| crystal | space group | system | method | theoretical band-gap energy [eV] |
|---|---|---|---|---|
| TeSe2 | C2 | two-dimensional structure, layer count 2 | SCAN+rVV10 | 1.34 |
| RhAl6Ge2 (10-10) | P-62m | 5.8 Å slab | HSE06 | 0.00 |
| TiNbZn6 | P4/mmm | - | r2SCAN+rVV10 | 0.00 |
| Sc4RuPd3 (110) | P4/mmm | 9.1 Å slab | HISS | 0.00 |